Formula  System  Method  Remark  O K-edge XAS centroid (528–548 eV, 1 eV broadening, calibrated to the measured ZnO peak), averaged over the 11 sites bonded to 1 Ga and 2 Zn [eV]  O K-edge XAS centroid (528–548 eV, 1 eV broadening, calibrated to the measured ZnO peak), averaged over the 3 sites bonded to 2 In and 2 Zn [eV]  Spectral center of mass of the oxygen K-edge XAS within 528–548 eV, after 1 eV broadening and alignment to the measured ZnO peak, mean over the 3 oxygen sites whose bonded neighbors are 1 indium, 2 gallium and 1 zinc [eV]  Spectral center of mass of the oxygen K-edge XAS within 528–548 eV, after 1 eV broadening and alignment to the measured ZnO peak, mean over the 6 oxygen sites whose bonded neighbors are 1 indium, 1 gallium and 1 zinc [eV]  Spectral center of mass of the oxygen K-edge XAS within 528–548 eV, after 1 eV broadening and alignment to the measured ZnO peak, mean over the 4 oxygen sites whose bonded neighbors are 1 indium, 1 gallium and 2 zinc [eV]
amorphous 1:1:4 indium-gallium-zinc oxide  random O atom, defect-free  LAK with a full core hole on r²SCAN geometries  such values missed their lab check; a learned potential made the glass  538.58  538.26  538.72  538.47  538.53